Simulation summary

Crystal; Symmetry; Method; Remark; Energy relative to the composition-weighted average of Rb₂Ca₂Cl₅Br and Rb₂Sn₂Cl₅Br in their Cmmm forms [meV/atom]
Rb₂CaSnCl₅Br; Amm2; GGA-PBE; doubtful: it includes the strain energy of another functional's geometry; 10.69